Calculated properties

DFT-HSE06 run on monoclinic HfO2 (P2_1/c, No. 14), In(Hf)–N(O) finished: binding energy (positive if bound) for (In(Hf)–N(O))^{4+} from In(Hf)^{0} + N(O)^{4+} = 1.79 eV, binding energy (positive if bound) for (In(Hf)–N(O))^{3+} from In(Hf)^{-} + N(O)^{4+} = 1.63 eV, binding energy (positive if bound) for (In(Hf)–N(O))^{+} from In(Hf)^{-} + N(O)^{2+} = 0.95 eV, binding energy (positive if bound) for (In(Hf)–N(O))^{2-} from In(Hf)^{-} + N(O)^{-} = -0.21 eV